DFT results

Pd2NiSn [Pmmn]
functional: PBE
remark: doubtful: it includes the strain energy of another functional's geometry
heat of formation: -0.32 eV/atom

gray antimony (Sb), (0001) biaxial strain, ε∥ = +2.4%, ε⊥ = 0
functional: PET-OMat-S (machine-learned potential)
lowest ω_opt(Γ) (< 0 if imaginary): 116.0 cm⁻¹

Cu2InAlS4 [I-4], -1% biaxial strain in the (001) plane
functional: PBE
theoretical VBM–CBM gap: 0.74 eV

PdNi [P-6m2]
functional: PET-OMat-S (machine-learned potential)
C44: 44.49 GPa
Hill-averaged Poisson ratio: 0.360
longitudinal wave speed cL in a polycrystal: 4.948 km s⁻¹
polycrystalline shear wave velocity: 2.312 km s⁻¹
θD from the mean sound velocity: 326.9 K

spinel Mg2VO4, ferromagnetic
functional: r2SCAN
magnetic moment: 0.14 μB/atom

Au2SiP2 [Cmcm], at 3 GPa
functional: PBE
volume: 19.4 Å³/atom

InAlAs2 [P-6m2]
functional: PET-OMat-S (machine-learned potential)
heat of formation: -0.07 eV/atom

P2Se5 [Fdd2]
functional: PBEsol
theoretical minimum vertical band gap: 0.507 eV

Ta2WMoP4 [Pmm2]
functional: PET-OMAD-S (machine-learned potential)
volume: 14.8 Å³/atom

6H-SiC [P63mc], started as P63mc (form 1)
functional: PBE
remark: doubtful: it includes the strain energy of another functional's geometry
heat of formation: -0.25 eV/atom
experimental value: formation enthalpy = -65.2 kJ/mol (6H, 298 K)

Co2NiSi6 [I4/mmm], (110) biaxial strain, ε∥ = +1.6%, ε⊥ = 0
functional: PBE
D(E) averaged from about 0.2 eV below to about 0.2 eV above EF: 0.282 states/eV per atom
strain energy: 7.224 meV per atom
avg. in-plane stress (+ = tension): 5.470 GPa

cubic ZrN
functional: PBE
remark: doubtful
mean Fermi speed: 9.993 10⁵ m/s

SrTaP2Cl [Ima2]
functional: PBEsol
theoretical VBM–CBM gap: 0.00 eV

delafossite CuAlO2 [R-3m]
functional: PBEsol
theoretical VBM–CBM gap: 1.77 eV

Ga3AlAs4 [R3m], +2% uniaxial strain along [1-100]
functional: PET-MAD-S 1.6 (machine-learned potential)
strain energy: 3.019 meV per atom
uniaxial stress σ (positive in tension): 2.098 GPa

Cs3Cu2FeF9 [P4/mmm]
functional: PBE+U
magnetic moment: 0.40 μB/atom